Formula	Space group	Case	Functional	Remark	Local magnetic moment on the Mn atom in charge state +1, within its PAW sphere [Bohr magnetons]	Local magnetic moment on the Mn atom in charge state 0, within its PAW sphere [Bohr magnetons]	Local magnetic moment on the Mn atom in charge state -1, within its PAW sphere [Bohr magnetons]	Local magnetic moment on the Mn atom in charge state -3, within its PAW sphere [Bohr magnetons]
GeAsSe	Pnna	Mn at an interstitial site	r2SCAN+rVV10	a lower state may be missing	4.12	4.32	4.08	4.10